First-principles data

DFT (PBEsol) gives a neutral rhodium vacancy (site 1 of 5) in Rh₁₂Zr₃Sc (space group P4/mmm, no. 123) (32-site supercell, all Δμ = 0 relative to the elemental phases) a defect formation enthalpy ΔH_f of 2.24 eV.
r2SCAN+D4 predicts that a neutral Ga vacancy (site 1 of 2) in In3Ga2Al2As7 (space group P1) (28-atom cell, from the pure elements) has a defect formation enthalpy ΔH_f of 3.88 eV.
HSE06 hybrid DFT predicts that a neutral Zn-on-Mg antisite (site 2 of 2) in MgZnO2 (space group P-421m) (32-atom cell, from the pure elements) has a defect formation enthalpy ΔH_f of 2.25 eV.
DFT (PBEsol) predicts that a neutral sulfur vacancy (site 4 of 7) in Zn₇CdS₇Se (space group P3m1, no. 156) (48-site supercell, all Δμ = 0 relative to the elemental phases) has a defect formation enthalpy ΔH_f of 3.86 eV.